{"compound": "Ca5LaMg6", "space_group": "Immm", "method": "r2SCAN", "imaginary part of the dielectric constant due to interband transitions at 0.5 eV": 75, "imaginary part of the dielectric constant due to interband transitions at 0.75 eV": 32, "imaginary part of the dielectric constant due to interband transitions at 1 eV": 19, "imaginary part of the dielectric constant due to interband transitions at 1.25 eV": 14, "imaginary part of the dielectric constant due to interband transitions at 1.5 eV": 13, "imaginary part of the dielectric constant due to interband transitions at 2 eV": 11}
{"compound": "orthorhombic Sc2Zn7 intermetallic", "space_group": "Cmcm", "method": "r2SCAN", "imaginary part of the dielectric constant due to interband transitions at 3 eV": 12, "imaginary part of the dielectric constant due to interband transitions at 5 eV": 10}
{"compound": "tetragonal barium silver gold antimonide Ba2AgAu3Sb4", "space_group": "P-4m2", "method": "r2SCAN+rVV10", "imaginary part of the dielectric constant due to interband transitions at 0.5 eV": 42, "imaginary part of the dielectric constant due to interband transitions at 0.75 eV": 23, "imaginary part of the dielectric constant due to interband transitions at 1 eV": 17, "imaginary part of the dielectric constant due to interband transitions at 1.25 eV": 9.6, "imaginary part of the dielectric constant due to interband transitions at 1.5 eV": 10, "imaginary part of the dielectric constant due to interband transitions at 2 eV": 15}
{"compound": "MgWB4", "space_group": "Immm", "method": "r2SCAN", "imaginary part of the dielectric constant due to interband transitions at 0.5 eV": 59, "imaginary part of the dielectric constant due to interband transitions at 0.75 eV": 43, "imaginary part of the dielectric constant due to interband transitions at 1 eV": 32, "imaginary part of the dielectric constant due to interband transitions at 1.25 eV": 26, "imaginary part of the dielectric constant due to interband transitions at 1.5 eV": 21, "imaginary part of the dielectric constant due to interband transitions at 2 eV": 9.2}
{"compound": "trigonal LiYPt2Ga2 intermetallic", "space_group": "P-3m1", "method": "r2SCAN", "imaginary part of the dielectric constant due to interband transitions at 0.5 eV": 60, "imaginary part of the dielectric constant due to interband transitions at 0.75 eV": 42, "imaginary part of the dielectric constant due to interband transitions at 1 eV": 30, "imaginary part of the dielectric constant due to interband transitions at 1.25 eV": 15, "imaginary part of the dielectric constant due to interband transitions at 1.5 eV": 12, "imaginary part of the dielectric constant due to interband transitions at 2 eV": 14}
{"compound": "monoclinic cesium copper protactinium sulfide CsCuPaS4", "space_group": "P2_1/m", "method": "r2SCAN+rVV10", "imaginary part of the dielectric constant due to interband transitions at 0.5 eV": 0.00, "imaginary part of the dielectric constant due to interband transitions at 0.75 eV": 0.37, "imaginary part of the dielectric constant due to interband transitions at 1 eV": 2.1, "imaginary part of the dielectric constant due to interband transitions at 1.25 eV": 2.7, "imaginary part of the dielectric constant due to interband transitions at 1.5 eV": 4.0, "imaginary part of the dielectric constant due to interband transitions at 2 eV": 9.2}
{"compound": "orthorhombic Sr2Pt3Zn5 intermetallic", "space_group": "Ibam", "method": "r2SCAN", "imaginary part of the dielectric constant due to interband transitions at 0.5 eV": 95, "imaginary part of the dielectric constant due to interband transitions at 0.75 eV": 47, "imaginary part of the dielectric constant due to interband transitions at 1 eV": 39, "imaginary part of the dielectric constant due to interband transitions at 1.25 eV": 27, "imaginary part of the dielectric constant due to interband transitions at 1.5 eV": 24, "imaginary part of the dielectric constant due to interband transitions at 2 eV": 15}
{"compound": "orthorhombic titanium gallium silicide Ti5Ga2Si2", "space_group": "Cmce", "method": "r2SCAN", "imaginary part of the dielectric constant due to interband transitions at 0.5 eV": 54, "imaginary part of the dielectric constant due to interband transitions at 0.75 eV": 36, "imaginary part of the dielectric constant due to interband transitions at 1 eV": 31, "imaginary part of the dielectric constant due to interband transitions at 1.25 eV": 25, "imaginary part of the dielectric constant due to interband transitions at 1.5 eV": 24, "imaginary part of the dielectric constant due to interband transitions at 2 eV": 21}